Calculated properties

Compound; Space group; System; Functional; Result
SnCSi; P-3m1; -; AM05; density of states within about 0.2 eV of the Fermi level 0.131 states/eV per atom
NbNi2; P6/mmm; at 12 GPa; DFT-HSE06; "density of states within about 0.2 eV of the Fermi level 0.856 states/eV per atom; mean Fermi velocity 4.890 10⁵ m/s"
Nb2IrCo3; R-3m; using the Zr2IrCo3 cell parameters; DFT-r2SCAN; "density of states within about 0.2 eV of the Fermi level 0.874 states/eV per atom; spin polarisation near the Fermi level -15.15 %; largest spin moment on one atom 1.786 μB"
HfTaN2; P-3m1; -; DFT-r2SCAN; "density of states within about 0.2 eV of the Fermi level 0.405 states/eV per atom; mean Fermi velocity 4.858 10⁵ m/s"
Sr2Zn3; P-3m1; -; DFT-r2SCAN; "density of states within about 0.2 eV of the Fermi level 0.704 states/eV per atom; Drude plasma energy (mean over directions) 4.706 eV; Drude plasma energy (in the basal plane) 5.280 eV; resistivity times mean free path, ρλ (mean over directions) 15.19 10⁻¹⁶ Ω m²; resistivity times mean free path, ρλ (in the basal plane) 12.37 10⁻¹⁶ Ω m²; resistivity times mean free path, ρλ (along c) 27.83 10⁻¹⁶ Ω m²"
V2TaSn; Cmcm; on the lattice of Ti2TaSn; DFT-HSE06; density of states within about 0.2 eV of the Fermi level 0.616 states/eV per atom
Ta2GaB; R3m; -; DFT-HSE06; "density of states within about 0.2 eV of the Fermi level 0.251 states/eV per atom; mean Fermi velocity 5.981 10⁵ m/s"
SrLaAgIn; F-43m; -; DFT (LDA); "density of states within about 0.2 eV of the Fermi level 0.703 states/eV per atom; mean Fermi velocity 4.311 10⁵ m/s; shear modulus (Hill average) 19.26 GPa; Young's modulus (Hill average) 51.20 GPa; elastic constant C11 63.93 GPa; elastic constant C12 42.88 GPa"